Computed values

1. tetragonal ScSi$_{2}$NbO$_{8}$ (I$\bar{4}$), Bi atom occupying a Si lattice site (site 2 of 2), substituted fraction x = 1/4: rev-vdW-DF2 (remark: doubtful: it includes the strain energy of another functional's geometry) substitution energy E$_{sub}$ 6.50 eV
2. orthorhombic K$_{3}$TaSe$_{2}$Po$_{2}$ (Fmm2), W atom occupying a Ta lattice site, substituted fraction x = 1/4: HSE06 hybrid DFT (remark: doubtful: it includes the strain energy of another functional's geometry) substitution energy E$_{sub}$ 2.44 eV
3. monoclinic tin germanide (Sn$_{3}$Ge$_{2}$) (C2), neutral Sn monovacancy (site 6 of 6), supercell of 30 atoms, under germanium-rich conditions: MACE-MPA-0 (machine-learned potential) E$_{form}$ 1.10 eV
4. UAu2Al2 (Cmme): HSE06 hybrid DFT (remark: not the ground state; doubtful: it includes the strain energy of another functional's geometry) ΔE$_{f}$ -0.63 eV/atom
5. monoclinic rubidium magnesium manganese chloride (RbMgMnCl$_{6}$) (C2), (100) face, 13.0 Å thin film: DFT (PBEsol) γ$_{surf}$ 0.14 J m⁻²
6. TlFeBr3 (Pnma), (010) surface, 5.7 Å film: DFT (PBEsol) magnetic moment 0.80 Bohr magnetons per atom
7. La8AsSe4S3 (R-3m), neutral S vacancy, 32-atom cell, from the pure elements: r2SCAN meta-GGA E$_{form}$ 5.46 eV
8. tetragonal Pt-Ni compound Pt$_{2}$Ni (100) surface (I4/mmm), 8.1 Å thin film: DFT (PBEsol) density of states within about 0.2 eV of the Fermi energy 1.831 states/eV per atom, spin polarization near E$_{F}$ -30.23 %, largest single-site spin moment (m$_{max}$) 0.843 μ_B